Simulation summary

Within DD-r²SCAN, the vacancy-Y pair (V_O–Y_Hf) in o-HfO2 (space group Pca21, orthorhombic) (global-minimum configuration found for each charge state) (remark: the supercell may bias an open shell's anisotropy; not checked against measurements) is found to have a slope of the defect formation energy versus biaxial strain in the (001) plane (tensile positive) for charge state 0 of -60 meV/% and a formation energy change per unit tensile strain under [100] uniaxial stress, defect charge 0 of -18 meV/%.
Within r²SCAN with HSE06 band edges, a Pt interstitial defect in α-quartz SiO2 (growth conditions chosen to minimise the dopant's formation energy, Pt chemical potential 0 eV referenced to the element) (remark: a lower state may be missing; an unsure finite-size correction; not checked against measurements) is found to have a formation energy at the VBM for charge state +2 of -0.49 eV.